Compound & Theory & Result \\
\hline
pseudomorphic Co on clean TiN(100) & r2SCAN+rVV10 & coherency strain relative to bcc (100) with the same volume per atom (tensile positive) 8.2 % \\
pseudomorphic Pt on Rh(111) & r2SCAN+rVV10 & epitaxial strain vs. relaxed fcc (111) of the film material (tension > 0) -3.5 % \\
Au on Ti(0001) in pseudomorphic registry & r2SCAN+rVV10 & epitaxial strain vs. relaxed fcc (111) of the film material (tension > 0) 1.0 % \\
W on Pt(100) in pseudomorphic registry & r2SCAN+rVV10 & epitaxial strain vs. relaxed bcc (100) of the film material (tension > 0) -12.2 %; epitaxial strain relative to fcc (100) at the same volume per atom (positive = tensile) -1.4 % \\